r²SCAN gives the (011) surface of Al4Sn3Ta3S20 (P1) a surface energy of 0.12 J/m^2. r²SCAN gives Al8La7SrO24(21-31) (Pm-3m, #221) a surface energy of 1.65 J/m^2. r²SCAN gives monoclinic niobyl phosphate(30-2) (P2_1/c, #14) a surface energy of 1.12 J/m^2. r2SCAN+rVV10 predicts that Cd3K2Te4(310) (C2/c, #15) has a surface energy of 0.36 J/m^2. r2SCAN+rVV10 gives the (131) surface of SrLa2Cu2ZnTe3Se3 (Cm) (remark: may be polar) a surface energy of 0.57 J/m^2. r²SCAN predicts that AlNi6Nb(111) (Pm-3m, #221) (nonmagnetic calculation) has a surface energy of 2.31 J/m^2. r2SCAN+rVV10 predicts that Zr9Sc4S24(0001) (P-3m1, #164) has a surface energy of 0.90 J/m^2. r²SCAN predicts that the (110) surface of MnPdTe (F-43m) has a surface energy of 0.68 J/m^2. r²SCAN predicts that In4Sc6CuAg4Li5O20(111) (C2/m, #12) (remark: may be polar) has a surface energy of 1.17 J/m^2. r2SCAN+rVV10 gives a (001)-oriented surface of KC8 (potassium graphite) (Fddd, #70) a surface energy of 0.28 J/m^2. r²SCAN gives RhReHf2(211) (Fm-3m, #225) a surface energy of 2.81 J/m^2. r²SCAN gives V3In2CdAgO12(310) (C2/c, #15) a surface energy of 0.63 J/m^2. r²SCAN gives Ba3LiSbO6(10-11) (R-3c, #167) (remark: may be polar) a surface energy of 1.00 J/m^2. r2SCAN+rVV10 gives the (111) surface of MnSn3O8 (P21/c) a surface energy of 1.42 J/m^2. r2SCAN+U+rVV10 predicts that a (100)-oriented surface of VO2(OH) (metavanadic acid) (P-1, #2) has a surface energy of 0.28 J/m^2. r²SCAN gives Al4La2O9(021) (Pbam, #55) a surface energy of 1.16 J/m^2. r²SCAN predicts that Ir4TaGe(001) (I4/mmm, #139) has a surface energy of 0.42 J/m^2. r2SCAN+rVV10 gives AgCs2AsTe4(012) (Fddd, #70) (remark: perhaps lowered by a distortion) a surface energy of 0.23 J/m^2. r2SCAN+U+rVV10 gives Cu9O10(100) (P-1, #2) a surface energy of 1.18 J/m^2. r2SCAN+rVV10 gives ThTl2Te3(101) (Pnma, #62) a surface energy of 0.26 J/m^2. r2SCAN+rVV10 predicts that ordered Ge0.2Si0.8C(20-21) (P6_3mc, #186) (remark: may be polar) has a surface energy of 2.89 J/m^2. r²SCAN gives Sn6PdPr2(131) (Cmmm, #65) a surface energy of 0.82 J/m^2. r2SCAN+rVV10 predicts that Ir2VLi(100) (Fm-3m, #225) has a surface energy of 3.47 J/m^2. r²SCAN gives Al5Nb6Zr(20-21) (P6/mmm, #191) a surface energy of 1.98 J/m^2.